Simulation summary

substitutional Se replacing the dangling-bond N of the Ga3 back-bonded site near a SiO2–polar GaN interface, depth 1.1 Å in the GaN, N-polar (000-1) face against SiO2, interface 2; DFT-HSE06 (remark: one site in one model; not checked against measurements); passivation reaction energy (negative if exothermic) exchanging atoms with trigonal Se and N2 molecules (Fermi level at mid-gap of GaN) -0.72 eV